Crystal	Space group	Theory	Result
In1 Se3 Th1	P-3m1	r2SCAN+rVV10	E_f -1.38 eV/atom
Cl6 Fe2 O1 Rb2	R-3m	r2SCAN+U	net magnetization 0.00 μB/atom
O6 Rb1 Ru1 Te1	Imma	a test of r2SCAN's magnetic order (no splitting calculated)	HSE06 mean altermagnetic band splitting 0.000 eV
Mn1 Se5 Zn4	Cm	HSE06 hybrid DFT	calculated Eg 2.53 eV